perovskite modification of KNbO3, (111) film, ε∥ = +2% (biaxial), Cm, pc axes a ≤ b ≤ c by PBEsol on r²SCAN+rVV10 geometries (remark: not checked against measurements) => average BEC of K along a 1.17 e, mean Born effective charge Z*bb of K 1.17 e, average dynamical effective charge of potassium in the c direction 1.17 e, average BEC of Nb along a 7.53 e, mean Born effective charge Z*bb of Nb 7.48 e, average dynamical effective charge of niobium in the c direction 7.48 e